Simulation summary

Crystal, Space group, System, Theory, Result
WPd6Zn, P4/mmm, -, SCAN, "near-Fermi-level density of states (DOS, window half-width ≈ 0.2 eV) 0.276 states/eV per atom"
AlCu3NbTi, #38, with the lattice vectors of TiNbRu3Al, r2SCAN meta-GGA, "near-Fermi-level density of states (DOS, window half-width ≈ 0.2 eV) 0.801 states/eV per atom; ħω_p (directional average) 2.392 eV; ⟨ρλ⟩ (orientational average) 22.11 10⁻¹⁶ Ω m²"
LaFeGe3, I4mm, -0.75% biaxial strain in the (001) plane, DFT (PBEsol), "near-Fermi-level density of states (DOS, window half-width ≈ 0.2 eV) 0.484 states/eV per atom; E_strain 1.283 meV/atom; mean in-plane stress (negative in compression) -1.559 GPa"
Rh2CuSi, Fm-3m, -, DFT (PBEsol), "near-Fermi-level density of states (DOS, window half-width ≈ 0.2 eV) 0.390 states/eV per atom; Fermi velocity averaged over the Fermi surface 5.179 10⁵ m/s; ħω_p (directional average) 5.372 eV; ⟨ρλ⟩ (orientational average) 11.62 10⁻¹⁶ Ω m²"